Calculated properties

PET-OMat-S (machine-learned potential) run on CuPt-ordered In0.5Ga0.5As [R3m], ε_biax = +1.2% in the (0001) plane finished: strain energy = 2.723 meV atom⁻¹, half-trace of the in-plane stress tensor (compression negative) = 1.328 GPa
HSE run on hexagonal ordered ScGa0.5Al0.5O3 [P-6m2] finished: calculated minimum direct band gap = 5.394 eV
GGA-PBE run on trigonal hafnium zirconium titanium nitride (HfZrTiN3) [P3m1] finished: volume per atom = 11.2 A^3/atom
r²SCAN run on half-Heusler ErNiSb [F-43m], -0.75% biaxial strain in the (001) plane finished: mean Fermi speed = 0.198 10⁵ m/s, spin polarization ratio near the Fermi energy = -98.75 %, maximum local spin moment = 2.887 μ_B
GGA-PBEsol run on tetragonal NbHfCN [P4/mmm], (001) biaxial strain, ε∥ = +1.5%, ε⊥ = 0 finished: mean density of states in a window of roughly ±0.2 eV centred on EF = 0.357 states/eV per atom, mean Fermi speed = 7.920 10⁵ m/s, strain energy = 11.73 meV atom⁻¹, half-trace of the in-plane stress tensor (compression negative) = 10.95 GPa
r²SCAN run on cubic ordered Ge0.5Si0.5 [Fm-3m] finished: volume per atom = 17.6 A^3/atom
GGA-PBE run on orthorhombic ordered CoSn0.5Si0.5 [Imm2], ε_biax = -2% in the (100) plane finished: mean density of states in a window of roughly ±0.4 eV centred on EF = 0.637 states/eV per atom, strain energy = 11.44 meV atom⁻¹, half-trace of the in-plane stress tensor (compression negative) = -6.260 GPa
GFN1-xTB (tight binding) run on tetragonal ordered AlP0.5As0.5 [P-4m2], using the Ga2PAs cell parameters finished: G_Hill = 29.67 GPa, VRH Young's modulus = 73.12 GPa, single-crystal elastic constant C11 = 90.42 GPa, single-crystal elastic constant C12 = 16.11 GPa, single-crystal elastic constant C13 = 30.46 GPa, single-crystal elastic constant C33 = 74.58 GPa